Calculated properties

r²SCAN+rVV10 gives CsBaAu3Sb2 (R-3m, No. 166) a rigidity modulus of 11 GPa and a modulus of elasticity of 29 GPa.
r2SCAN gives TiFeCoGa (F-43m, No. 216) an atomic volume of 11.9 Å3/atom.
r2SCAN predicts that CeIrIn5 (P4/mmm, No. 123) has a largest local moment of 0.95 Bohr magnetons, a magnetic polarization J of 0.00 T, a magnitude of the spin polarisation P at the Fermi energy of 0.0 % and an energy by which FM order is favored over the best competing order of -10 meV per magnetic atom.
r²SCAN+U predicts that Ca3MnO4 (P2/c) has a D_calc of 3.81 g/cm3 and an energy relative to competing phases of 20 meV per atom.
r2SCAN gives YCu6O8 (Fm-3m, No. 225) a largest local moment of 0.54 Bohr magnetons, a magnetic polarization J of 0.06 T, a magnitude of the spin polarisation P at the Fermi energy of 1 % and an energy by which FM order is favored over the best competing order of -48 meV per magnetic atom.
HSE06 predicts that Li2Fe3VO8 (Imm2, No. 44) has an atomic volume of 10.2 Å3/atom.
r2SCAN predicts that Na2ReN3 (Cmc21, No. 36) has an E_form of -0.41 eV atom⁻¹.
r²SCAN+rVV10 predicts that Ac2NCl3 (Ibam, No. 72) has a D_calc of 6.02 g/cm3, an energy relative to competing phases of -112 meV per atom and a crystal binding energy relative to isolated atoms of 5.33 eV atom⁻¹.